| Formula | Symmetry | Case | Method | Calculated band gap [eV] | expt. |
|---|---|---|---|---|---|
| OsPt$_{4}$Ni$_{3}$ intermetallic | I4/mmm, No. 139 | - | r²SCAN | 0.00 | - |
| CH$_{4}$N$_{2}$Se | P2$_{1}$2$_{1}$2, No. 18 | 3 GPa | HSE06+D3 | 3.27 | - |
| K$_{2}$Au intermetallic | P6/mmm, No. 191 | cell parameters taken from K$_{2}$Cu | AM05 | 0.00 | - |
| Kr | P6$_{3}$/mmc, No. 194 | - | DD-RSH-CAM | 12.55 | Kr (solid, Fm-3m): band gap 11.61 eV |